the antipolar Pbca phase of Hf0.5Zr0.5O2 with 3.12% of the cations replaced by Y, another 3.12% by Sc and 1.56% of the O atoms removed for charge compensation (stress-free, Hf15Zr15YScO63 SQS supercell, one configuration) was studied in HSE06 on r²SCAN+rVV10 geometries (remark: not checked against measurements), where its HOMO energy relative to the polar Pca2_1 phase, anion-aligned equals -0.11 eV and its lowest unoccupied level relative to that of the polar Pca21 phase, aligned at the anions equals -0.01 eV.
An O atom (bonded to 2 In and 1 Ga; 2.59 Å from the defect) at an O vacancy (charge +2; the missing O was bonded to 1 In and 2 Ga; nearest metals In at 2.1 Å, Ga at 2.6 Å, Ga at 2.6 Å, In at 3.3 Å and Zn at 3.4 Å) in InGaZnO4 (amorphous, low density, 5.53 g/cm³) was studied in r2SCAN (remark: not checked against measurements; a learned potential made the glass; without the cell's charged background, about 0.2 eV higher per unit of positive charge; with the core hole its sign may differ), where its initial-state O 1s binding energy relative to the average for oxygen in the defect-free film equals -0.25 eV and its O 1s binding energy shift in the initial-state approximation, relative to the same atom without the defect equals -0.01 eV.
A full inhibitor layer of bis(dimethylamino)dimethylsilane (bound by SiMe2(NMe2)2 + H* → SiC4H12N* + C2H7N) on Cu2O(100) with 5.6 bridging OH per 100 Å² (model for the native oxide on copper) (1.43 nm² supercell, coverage of 1.4 molecules/nm²) was studied in optB88-vdW//r²SCAN+rVV10 (remark: r2SCAN+rVV10 missed its lab check on layers' densities and losses), where its average reaction energy per molecule equals -1.30 eV and its reaction energy for refilling the vacancy left by the most weakly bound molecule equals -1.38 eV.
SiH3CH3(ads) → SiH2CH3(ads) + H(ads) on the W(110) surface was studied in harmonic transition-state theory on r²SCAN+rVV10//rev-vdW-DF2 (remark: the same calculation in rev-vdW-DF2 missed its lab check on barriers; it probably has a faster way to split), where its log10(k1/s⁻¹), forward step, T = 200 °C equals 12.8, its log10(k1/s⁻¹), forward step, T = 300 °C equals 12.8, its log10(k1/s⁻¹), forward step, T = 400 °C equals 12.8, its log10 of the backward rate constant in site⁻¹ s⁻¹ at 300 °C and unit coverages equals 9.3 and its reactive sticking coefficient at 300 °C (log10) equals 0.0.
Within r²SCAN molecular dynamics, a recoil event initiated on the silicon sublattice of Si (silicon) [Fd-3m, #227] (PKA coordinated by 4 Si, 144-atom supercell, 0 K, recoil direction [-0.6 1 -0.49], 18° from the direction to a bonded neighbor, impact parameter 0.7 Å with the Si atom 2.2 Å ahead) is found to have a highest kinetic energy reached by any atom except the primary knock-on atom after a recoil of 6.91 eV of 3.6 eV, a highest kinetic energy reached by any atom except the primary knock-on atom after a recoil of 8.29 eV of 4.3 eV, a highest kinetic energy reached by any atom except the primary knock-on atom after a recoil of 9.95 eV of 5.2 eV, a highest kinetic energy reached by any atom except the primary knock-on atom after a recoil of 11.9 eV of 6.4 eV, a highest kinetic energy reached by any atom except the primary knock-on atom after a recoil of 13.1 eV of 7.1 eV and a highest kinetic energy reached by any atom except the primary knock-on atom after a recoil of 14.3 eV of 7.8 eV.
Within HSE06, a vacancy–iron defect pair (V_N–Fe_Ga) in alpha-gallium(III) nitride (charge +3, spin 5/2, about C3v symmetry, nucleus: Ga with 4 N at 1.93 to 1.97 Å, 3.29 Å from the atom with the most spin, mean of 6 alike) (remark: the isotropic part lacks core polarization) is found to have a Fermi contact term for ⁶⁹Ga of 9.31 MHz and an anisotropic part (A∥ − a_iso)/2 of the ⁶⁹Ga hyperfine interaction of 1.32 MHz.
the aqueous equilibrium [Bi(H2O)8]³⁺ + C3H4N2 ⇌ [Bi(C3H4N2)(H2O)7]³⁺ + H2O (ligand, in any protonation state: pyrazole) was studied in r²SCAN-D4/SMD//B3LYP-D4 with no outer waters (remark: the same calculation in ωB97M-V/SMD missed its lab check; the method's mean absolute error on like measurements is 8.8 log units), where its log stability constant (log₁₀ K) at 25 °C equals 0.7.
Within rev-vdW-DF2, the reaction CH3N(CH3)CHCH(CH3)O* → CH3CHCHN(CH3)CH3* + O* on Ni/Si-terminated NiSi(111) (remark: not checked against measurements) is found to have a reaction energy with each species adsorbed separately of -1.03 eV.
Within RPBE ΔSCF on r²SCAN+rVV10 geometries, a C atom (in C3H9Si; bonded to 3 H and Si; one of 2 alike) of reacted SiMe3Cl (split into C3H9Si (on N and Ti) and Cl (on Ti)) on bare TiN(100) surface (adsorbed at an areal density of 0.86/nm²) (remark: its lab check passed, but had no case like this; other products may be lower) is found to have a C 1s core-electron binding energy (CEBE) from EF on a scale anchored to one measured line of 285.14 eV.
The reaction Sc-O + H2O → Sc-OH + H-O of one molecule with one Sc-O bond in a-Sc2O3 (one bond chosen for a low-lying TS, d(Sc–O) = 2.02 Å, ∠Sc–O–Sc = 98° and 123° from this bond, 6 O on the attacked Sc, 3 Sc on the leaving O) was studied in PBE0-D3(BJ) on r²SCAN+rVV10 geometries (remark: not checked against measurements; a learned potential made the glass; other bonds change too; the search is unsure in glasses with a metal), where its pre-reactive complex energy relative to the separated reactants (free molecule and empty glass) equals -0.11 eV.
A C atom (in C2H5Zn; bonded to 2 H, C and Zn) of the adsorbed product of the step N-H* + ZnEt2 → N-ZnEt* + C2H6 on β-Si3N4(0001) termination carrying 6.0 NH2 + 6.0 NH per nm² (adsorbed at an areal density of 0.67/nm²) was studied in HSE06 ΔSCF on r²SCAN+rVV10 geometries (remark: its lab check passed, but had no case like this; the product may have lower forms), where its C 1s binding energy (referenced to the vacuum level of the adsorbate-free surface, calibrated to one measured line) equals 287.45 eV.
An isolated 3.11 nm thick (111) slab of Ir (iridium) [Fm-3m, #225] (slab of 14 atomic layers, ordered H adlayer (7.8 atoms/nm²) on the top surface) was studied in RPBE on rescaled r²SCAN geometries (remark: this method missed its lab check on elements' work functions), where its work function Φ averaged over both faces equals 5.34 eV.
Within harmonic transition-state theory on optB88-vdW//rev-vdW-DF2, the reaction cyclo[CH(SiI3)CHCHCHCH]* → cyclo[CH(SiI2)CHCHCHCH]* + I* on Si-terminated Mo3Si(110) (remark: the same calculation in rev-vdW-DF2 missed its lab check on barriers) is found to have a log10(k1/s⁻¹), forward step, T = 200 °C of 8.6, a log10(k1/s⁻¹), forward step, T = 300 °C of 9.3, a log10(k1/s⁻¹), forward step, T = 400 °C of 9.8, a log10 of the backward rate constant in site⁻¹ s⁻¹ at 300 °C and unit coverages of 2.5 and a reactive sticking coefficient at 300 °C (log10) of 0.0.
a single Xe atom on freestanding pristine hexagonal 2L-SiO2 was studied in HSE06-D3(BJ) on r²SCAN+rVV10 geometries (remark: r2SCAN+rVV10 missed its lab check on the few such cases measured; partly strain, at r2SCAN+rVV10's lattice constant), where its ΔE (free gas → permeation TS) equals 3.05 eV, its activation energy for permeation from the physisorbed state equals 3.26 eV and its overall permeation barrier measured from the well inside the opening equals 2.13 eV.
N(CH3)2 transfer from adsorbed AlH2(N(CH3)2) to the Al-terminated Al3Ti(110) surface (leaving adsorbed AlH2) was studied in harmonic transition-state theory on RPBE//rev-vdW-DF2, where its log10(k1/s⁻¹), forward step, T = 200 °C equals 4.7, its log10(k1/s⁻¹), forward step, T = 300 °C equals 6.2, its log10(k1/s⁻¹), forward step, T = 400 °C equals 7.3, its log10 of the backward rate constant in site⁻¹ s⁻¹ at 300 °C and unit coverages equals 8.2 and its reactive sticking coefficient at 300 °C (log10) equals -0.3.
the step from NH2* + O* to NH* + OH* on the C49-TiSi2(021) slab terminated by silicon (axes chosen so that b > c > a) was studied in optB88-vdW//rev-vdW-DF2 (remark: the same calculation in rev-vdW-DF2 missed its lab check), where its reaction barrier referenced to the separately adsorbed reactants equals 0.87 eV.
a free-standing (001) film of 3 cation layers cut from polar orthorhombic (Pca21) ZrO2 (polar axis c, with 2 H2O taken up on each face and 1 × (H⁺ taken off on the positive face and H⁺ added on the negative face) per 27 Å² cell) was studied in one-shot HSE06 on r²SCAN+rVV10 orbitals and geometries (remark: not checked against measurements; sensitive to the arrangement of H; the k-mesh can miss a band edge), where its electron affinity of the P+ face measured from the bulk EC equals 1.28 eV and its electron affinity E_vac − EC (bulk EC, surface with negative bound polarization charge) equals 0.95 eV.
Zn/Ti co-doped rocksalt GaN with 25% Zn and 25% Ti on the cation sites (stress-free, Ga24Zn12Ti12N48 SQS supercell, one configuration) was studied in r²SCAN+rVV10 (remark: not checked against measurements), where its unit-cell edge length a equals 4.251 Å.
Within LAK ΔSCF on r²SCAN geometries, the nearest metal to an H on metal at an O vacancy holding one H (charge +1) in amorphous In-Ga-Zn oxide (In:Ga:Zn = 3:1:1) (remark: not checked against measurements; a learned potential made the glass; without the cell's charged background, about 0.2 eV higher per unit of positive charge) is found to have a Ga 2p BE shift vs. the defect-free film's Ga mean (average of 4 Ga sites) of 0.19 eV, a minimum Ga 2p core-level shift (CLS) across 4 Ga sites, referenced to the mean Ga binding energy in the defect-free film of -0.06 eV and a highest Ga 2p core-level shift among 4 Ga sites, relative to the mean Ga 2p binding energy of the defect-free film of 0.46 eV.
the reaction ScCp2Cl(g) + 4 Al(CH3)3(g) → Al3Sc(s) + AlCl(g) + 22/5 CpH(g) + 49/5 H2(g) was studied in rev-vdW-DF2 (remark: this method missed its lab check, putting depositions too far uphill), where its electronic energy of reaction equals 9.18 eV, its ΔrG at 200 °C, pi = 1 bar for every gas equals 3.02 eV, its ΔrG at 300 °C, pi = 1 bar for every gas equals 2.06 eV and its ΔrG at 400 °C, pi = 1 bar for every gas equals 1.10 eV.
θ-CuAl2 symmetric tilt grain boundary (112)[1-10] with substitutional Mn on Cu sites (boundary loaded with 1.21 solute atoms per nm²) was studied in r2SCAN (remark: may include another fault beside the boundary; a lower structure may exist), where its closest Mn-Al approach equals 2.49 Å, its closest Mn-Cu approach equals 2.52 Å and its change in grain boundary normal expansion with respect to the clean boundary equals 0.00 Å.
the reaction Si(CH3)2* → SiCH3* + CH3* on Mo(110) was studied in RPBE//rev-vdW-DF2 (remark: not checked against measurements), where its reaction energy with each species adsorbed separately equals -0.81 eV.
The initial uptake of bis(ethylcyclopentadienyl)ruthenium after the inhibitor (dimethylamino)trimethylsilane (100 Pa; a layer with a one-molecule gap in each cell wherever it stays) on bare Ru(0001) versus β-Si3N4(0001) with 6.0 OH and 6.0 NH per nm² (precursor at 10 Pa) was studied in transition-state theory on r²SCAN+rVV10 (no better than guessing on published processes) (remark: this method missed its lab check on sticking probabilities; first steps on ideal surfaces, not a film's selectivity; the slab has a lower form; this approach missed its lab check on selectivity; uptake on Ru(0001) may be too high; uptake on hydroxylated Si3N4 is rough), where its orders of magnitude in uptake-rate ratio, Ru(0001) over hydroxylated Si3N4, at 150 °C equals 20.0, its orders of magnitude in uptake-rate ratio, Ru(0001) over hydroxylated Si3N4, at 250 °C equals 16.0 and its orders of magnitude in uptake-rate ratio, Ru(0001) over hydroxylated Si3N4, at 350 °C equals 13.2.
Within a collision-limit estimate on r²SCAN-D4//PBE0-D3(BJ), the gas-phase reaction CH3 → CH2 + H (remark: not checked against measurements) is found to have a log10 of an upper bound on the high-pressure rate constant in s⁻¹ at 200 °C of -33.4, a log10 of an upper bound on the high-pressure rate constant in s⁻¹ at 300 °C of -24.6 and a log10 of an upper bound on the high-pressure rate constant in s⁻¹ at 400 °C of -18.5.